Computed values

Task: estimate the DFT (LDA) result for orthorhombic N3 Sc1 Y2 [Immm, orthorhombic] (remark: doubtful: it includes the strain energy of another functional's geometry).
Answer: E_f -2.10 eV/atom

Q: What does DFT-HSE06 give for rhombohedral Al4 In3 Sb7 [R3m, rhombohedral]?
A: The E_f is -0.25 eV/atom.

Q: What does DFT (LDA) give for monoclinic As1 Te2 [C2/m, monoclinic]?
A: The E_f is 0.04 eV/atom.

Q: What does DFT-HSE06 give for orthorhombic Hf1 N4 Ti1 Zr2 [Cmmm, orthorhombic]?
A: The E_f is -1.78 eV/atom.

Task: estimate the r2SCAN+rVV10 result for rhombohedral Ag2 Cl6 Zr1 [R-3, rhombohedral].
Answer: E_f -1.50 eV/atom

Q: What does GAM give for monoclinic Ag4 Co1 Sn1 [C2/m, monoclinic]?
A: The E_f is 0.16 eV/atom.

Task: estimate the DFT-HSE06 result for tetragonal Co6 Mo1 Ta1 [P4/mmm, tetragonal] (remark: doubtful: it includes the strain energy of another functional's geometry).
Answer: E_f 0.43 eV/atom

Task: estimate the DFT (LDA) result for InSbGeSe4 [R3m] (remark: doubtful: it includes the strain energy of another functional's geometry).
Answer: E_f -0.32 eV/atom